DFT results

* Mn substituting for Al at the Σ3 (111)[1-10] symmetric tilt grain boundary in CsCl-type RhAl, one solute atom per 0.61 nm²: DFT-r2SCAN (remark: not checked against measurements) segregation energy from a substitutional site in bulk RhAl (negative if bound) (most stable site) 0.03 eV
* Al-doped rutile TiO2 with 2 Al replacing Ti and 1 O vacancy per 16 formula units, lowest arrangement found, (110) film at 0% biaxial strain, space group Fmm2, the ideal rutile cell's axes a ≤ b, single domain at 0 K and fixed strain: DFT (LDA) (remark: the same calculation in r2SCAN+rVV10 missed its lab check; functionals disagree on whether it's polar; for one orientation of the dopants; the cell is polar, so this may be a frozen ferroelectric's response; undoped rutile TiO2 comes out much too soft) lowest principal static permittivity 60.1, middle principal static permittivity 102, highest principal static permittivity 434
* Mo(110), with half a layer of O in threefold hollows (2×1), O atom (bonded to C, and to 2 Mo of the surface) of intact adsorbed RuCpEt(CO)2, coverage 0.89 per nm²: r2SCAN ΔSCF on r2SCAN+rVV10 geometries (remark: its lab check passed, but had no case like this) core-level O 1s binding energy (from the Fermi level, calibrated to one measured line) 531.66 eV
* regular network O atom close to the interface of amorphous Al2O3 on amorphous InGaZnO4, 6.6 Å into the amorphous InGaZnO4 from interface 2, total charge +1, reaction: O-H → H on another O, sought towards the channel's middle: HISS (remark: one path at one site in one model; may include a change elsewhere in the stack; not checked against measurements) forward barrier 1.59 eV
* gas-phase protolysis Pt(MeCp)(CH3)3 + HCOOH → Pt(HCOO)(MeCp)(CH3)2 + CH4: ωB97M-V//ωB97X-D3(BJ) (remark: this method missed its lab check on activation energies) transition-state enthalpy at 298 K (relative to the separated reactants, singlet path, step 1 of 2) 139.9 kJ/mol
* bare Si(100), with buckled dimers (p(2×2)), surface Si atom (bonded to 3 Si, and to Hf of the adsorbate; 0.1 Å below the adsorbate-free surface's top heavy atom; one of 2 alike) beside intact adsorbed HfCl4, coverage 0.85 per nm²: PBEsol ΔSCF on r2SCAN+rVV10 geometries (remark: its lab check passed, but had no case like this; at best metastable, as a reacted form is lower) core-level Si 2p3/2 binding energy (from the vacuum level of the adsorbate-free surface, calibrated to one measured line) 103.98 eV, core-level Si 2p3/2 binding-energy shift (relative to the substrate's own line) -0.36 eV
* a-Si3N4 with an areal density of 4.3 per nm² for NH2 and 4.3 per nm² for NH, RuO4 adsorbed on a full inhibitor layer of hexafluoroacetylacetone (enol) (bound by Hhfac + NH2* → C5HO2F6* + NH3; 1.7 per nm²), supercell area of 1.16 nm²: HSE06-D3(BJ)//r2SCAN+rVV10 (remark: not checked against measurements; one patch of a glass that a learned potential made; the slab has a lower form) molecular adsorption energy (negative if bound) -0.37 eV
* amorphous InGaZnO4 (cooled at 270 K/ps), Ga atom (bonded to 5 O; 3.61 Å from the defect) at an O vacancy (charge +2; the missing O was bonded to 1 Ga and 2 Zn; nearest metals Zn at 2.2 Å, Zn at 2.4 Å, Ga at 2.5 Å, Ga at 2.7 Å and Ga at 2.7 Å): HSE06 on r2SCAN geometries (remark: such values missed their lab check; a learned potential made the glass; includes a lasting rearrangement of the glass) quadrupole coupling C_Q of ⁷¹Ga 22.5 MHz
* C replacing O near the amorphous SiO2/amorphous InGaZnO4 interface (structural model 2), d_int = 1.7 Å (in a-SiO2, from interface #1): DFT-HSE06 (remark: one site in one model; shallow levels aren't counted) stable charge with the Fermi level at the VBM of amorphous InGaZnO4 2 e, stable charge with the Fermi level at the CBM of amorphous InGaZnO4 1 e
* clean W(110) surface, surface W atom (bonded to 10 W, and to 2 C of the adsorbate; 0.2 Å above the adsorbate-free surface's top heavy atom) beside reacted tricarbonyl(2,3-dimethylbutadiene)ruthenium (split into C8H10O2Ru (on W) and CO (on W)), coverage 0.88 × 10¹⁴ cm⁻²: PBEsol ΔSCF on r2SCAN+rVV10 geometries (remark: its lab check passed, but had no case like this; other products may be lower) core-level W 4f7/2 binding energy (from the Fermi level, calibrated to one measured line) 31.23 eV, core-level W 4f7/2 binding-energy shift (relative to the substrate's own line) -0.17 eV
* unsupported 6-cation-layer HfO2 (101) slab cleaved from the tetragonal P42/nmc phase, indexed on a 3.6 × 3.6 × 5.2 Å cell, bare, doped with 1 La for Hf and 1 F for O per 45 Å² cell, dopants in the second cation layer: LDA on r2SCAN+rVV10 geometries (remark: the same calculation in r2SCAN+rVV10 missed its lab check; the doped film is only metastable; the doped film is only metastable with the dopants in the middle) segregation energy from the film's middle (negative if favorable) -0.592 eV per La
* Y/F co-doped HfO2 (antipolar o-phase, Pbca, 6.25% Y on cation sites, 3.12% F on anion sites), no applied stress, one SQS realization with cell contents Hf30Y2O62F2: r2SCAN+rVV10 (remark: not checked against measurements) energy relative to the polar Pca21 phase -16.9 meV per formula unit
* dissociation of InF3(C2H4)⁻ into InF2(C2H4) and F⁻ in the gas phase: ωB97M-V//ωB97X-D3(BJ) (remark: not checked against measurements) dissociation energy at 0 K 3.20 eV
* the gas-phase ion-pair formation e⁻ + SiHBr → SiBr⁺ + H⁻ + e⁻: r2SCAN-D4//ωB97X-D3(BJ) (remark: not checked against measurements) thermochemical threshold energy at 0 K 9.68 eV
* aqueous HF etch step on SiN_x (cage cluster Si4(NH)6, Si-N bond broken at corner SiF-NH, other corners H-passivated), 3 added explicit waters, c(etchant) = 1 mol/L, along the associative path: LC-ωPBE-D3(BJ)/SMD//B3LYP-D4 (remark: this method missed its lab check) Gibbs energy of the reactant complex relative to the separated reactants (25 °C) 16.0 kJ/mol, Gibbs energy of the first transition state relative to the separated reactants (Si-F forms, 25 °C) 31.5 kJ/mol, Gibbs energy of the first intermediate relative to the separated reactants (adduct, 25 °C) -57.1 kJ/mol, Gibbs energy of the second intermediate relative to the separated reactants (adduct, 25 °C) -49.3 kJ/mol, Gibbs energy of the product complex relative to the separated reactants (25 °C) -118.7 kJ/mol
* surface of dried amorphous SiO2, with exposed Si atoms under strain and 1.4 free OH per square nanometre, Ta atom (bonded to 5 Cl, and to O of the surface) of intact adsorbed TaCl5, coverage 0.69 × 10¹⁴ cm⁻²: r2SCAN+rVV10 (remark: one small patch, and a learned potential made the glass; the surface is metastable, as it has a lower form; at best metastable, as a reacted form is lower; a bond of the surface opens) shortest bond length Ta-Cl 2.31 Å, longest bond length Ta-Cl 2.40 Å, bond length Ta-O (to the surface) 1.97 Å, height above the adsorbate-free surface's top heavy atom 0.7 Å
* bare Cu(111), bis(ethylcyclopentadienyl)ruthenium adsorbed on a full inhibitor layer of HCOOH (bound by HCOOH → CHO2* + ½ H2; 6.7 per nm²), 1.48 nm² cell: r2SCAN+rVV10 shortest distance from the molecule's Ru to an inhibitor's H 2.90 Å, height of the precursor's Ru above the undisturbed layer's top heavy atom 3.3 Å, net Bader charge of the adsorbed molecule 0.04 e
* O vacancy with 2 added F atoms near the amorphous HfO2/amorphous InGaZn4O7 interface, d_int = 1.8 Å (in a-InGaZn4O7, from interface #1): HISS (remark: one site in one model; a lower structure may be missing; not checked against measurements) binding energy (positive if bound) relative to 2 free F atoms (Fermi level at the VBM of amorphous InGaZn4O7) 2.12 eV, binding energy (positive if bound) relative to 2 free F atoms (Fermi level at mid-gap of amorphous InGaZn4O7) 5.51 eV, binding energy (positive if bound) relative to 2 free F atoms (Fermi level at the CBM of amorphous InGaZn4O7) 8.91 eV
* 4H-SiC, Ti_Si defect, 4H polytype, charge -1, spin 1/2, on the quasi-cubic site of Si, about C1 symmetry, nucleus: Ti with 4 C at 2.02 to 2.12 Å, part of the defect and with the most spin: DFT-HSE06 (remark: transition-metal guests' couplings missed their lab check; not fully relaxed; sensitive to the k-mesh; the orbital term is left out, and may be large) axial ⁴⁷Ti hyperfine coupling b (A∥ = a + 2b) 13.3 MHz
* gas-phase reaction CH3CH2CH2N(CH3)CH3 → CH3N(CH2)CH3 + C2H5: RPBE//PBE0-D3(BJ) (remark: not checked against measurements) reaction enthalpy at 298 K 271.7 kJ/mol
* CH3CH(CH2)NCH* → CH3CH(CH)NCH* + H* on Al/Co-terminated CoAl(110): optB88-vdW//rev-vdW-DF2 (remark: the same calculation in rev-vdW-DF2 missed its lab check) activation barrier from the adsorbed reactant 0.65 eV
* a free-standing (101) film of 8 cation layers cut from non-polar orthorhombic (Pbcn) HfO2, indexed on a 4.9 × 5.7 × 5.2 Å cell, bare: r2SCAN+rVV10 (remark: not checked against measurements) mean bond length in cation layer 1 (counted from the surface, mean of both faces) 2.080 Å, mean bond length in cation layer 2 (counted from the surface, mean of both faces) 2.097 Å, mean bond length in cation layer 3 (counted from the surface, mean of both faces) 2.072 Å, mean bond length in cation layer 4 (counted from the surface, mean of both faces) 2.079 Å
* the reaction C2H2* → CHC* + H* on Ru(10-11): rev-vdW-DF2 (remark: this method missed its lab check) activation barrier from the adsorbed reactant 0.56 eV, energy of the transition state relative to the gas-phase reactant -2.84 eV
* CH3CH(CH2)CH2* → CH3C(CH2)CH2* + H* on Al/Ir-terminated IrAl(110): rev-vdW-DF2 (remark: this method missed its lab check) activation barrier from the adsorbed reactant 0.74 eV